Computed values

We ran r2SCAN+D3(BJ) on AlB₃N₄ (space group Imm2, #44) (at 6 GPa) and found that its lattice constant a is 2.616 Å, its lattice constant b is 11.52 Å, its lattice constant c is 4.676 Å, its density is 2.720 g/cm³, its mean distance to the nearest neighbour is 1.488 Å and its shortest distance from Al to its first shell of neighbours is 1.649 Å.
When ordered Li₀.₅Na₀.₅Cl (space group R-3m, #166) (at 9 GPa) is calculated with r²SCAN, the lattice constant a is 3.538 Å, the lattice constant c is 17.70 Å, the density is 2.618 g/cm³, the mean distance to the nearest neighbour is 2.483 Å and the mean distance from the Na site to its 6 nearest neighbours is 2.600 Å.
We ran PBE+D3(BJ) on MoReS₄ (space group R3m, #160) and found that its lattice constant a is 3.150 Å, its lattice constant c is 35.73 Å, its density is 6.659 g/cm³, its mean distance to the nearest neighbour is 2.398 Å, its shortest distance from S to its first shell of neighbours is 2.390 Å and its longest distance from S to its first shell of neighbours is 2.403 Å.
When ordered Cd₀.₄Zn₀.₆Se₀.₂Te₀.₈ (space group R3m, #160) (at 0.5 GPa) is calculated with r²SCAN, the lattice constant a is 4.368 Å, the lattice constant c is 53.77 Å, the density is 5.667 g/cm³, the mean distance to the nearest neighbour is 2.642 Å, the shortest distance from Cd to its first shell of neighbours is 2.636 Å and the longest distance from Cd to its first shell of neighbours is 2.827 Å.
When In₆P₂As₃Sb (space group P3m1, #156) is calculated with r²SCAN, the lattice constant a is 3.979 Å, the lattice constant c is 20.24 Å, the density is 6.567 g/cm³ and the mean distance to the nearest neighbour is 2.789 Å.
When TiTa2NbN4 (space group R3m) (at 6 GPa) is calculated with r²SCAN, the lattice constant a is 3.057 Å, the lattice constant c is 30.26 Å, the density is 11.36 g/cm³, the mean distance to the nearest neighbour is 2.151 Å, the shortest distance from Ta to its first shell of neighbours is 2.157 Å and the longest distance from Ta to its first shell of neighbours is 2.179 Å.
When ordered InSb₀.₅As₀.₅ (space group P-4m2, #115) is calculated with GGA-PBE, the lattice constant a is 4.536 Å, the lattice constant c is 6.412 Å, the density is 5.366 g/cm³ and the mean distance to the nearest neighbour is 2.748 Å.
We ran GGA-PBEsol on Y₂SrTiO₆ (space group R32, #155) (at 2 GPa) and found that its lattice constant a is 5.791 Å, its lattice constant c is 14.72 Å, its density is 4.768 g/cm³, its mean distance to the nearest neighbour is 2.018 Å, its shortest distance from Y to its first shell of neighbours is 2.125 Å and its longest distance from Y to its first shell of neighbours is 2.367 Å.
When TaReSe₄ (space group P-6m2, #187) is calculated with PBE+D3(BJ), the lattice constant a is 3.389 Å, the lattice constant c is 12.27 Å, the density is 9.289 g/cm³, the mean distance to the nearest neighbour is 2.553 Å, the shortest distance from Se to its first shell of neighbours is 2.520 Å and the longest distance from Se to its first shell of neighbours is 2.586 Å.
When LiLaVAs₂ (space group Pmmm, #47) (+1.2% biaxial strain in the (100) plane) is calculated with GGA-PBEsol, the lattice constant a is 4.016 Å, the lattice constant b is 4.175 Å, the lattice constant c is 5.800 Å, the density is 5.919 g/cm³, the mean distance to the nearest neighbour is 2.677 Å and the shortest distance from As to its first shell of neighbours is 2.530 Å.
When Pb₂HfSnO₆ (space group Pmm2, #25) (-2% biaxial strain in the (010) plane) is calculated with r²SCAN, the lattice constant a is 4.033 Å, the lattice constant b is 5.879 Å, the lattice constant c is 5.752 Å, the density is 9.833 g/cm³, the mean distance to the nearest neighbour is 2.097 Å and the shortest distance from Hf to its first shell of neighbours is 2.014 Å.
As measured, unstrained Zn3In2S6 (P3m1) has a = 3.87, c = 18.9 Å (X-ray diffraction). As measured, unstrained Zn3In2S6 (hexagonal) has a density of 4.23 g/cm³. We ran r2SCAN+D3(BJ) on Zn₃In₂S₆ (space group P3m1, #156) (+0.75% uniaxial strain along [1-100]) and found that its lattice constant a is 3.875 Å, its lattice constant c is 18.09 Å, its density is 4.386 g/cm³, its mean distance to the nearest neighbour is 2.367 Å, its shortest distance from In to its first shell of neighbours is 2.441 Å and its longest distance from In to its first shell of neighbours is 2.677 Å.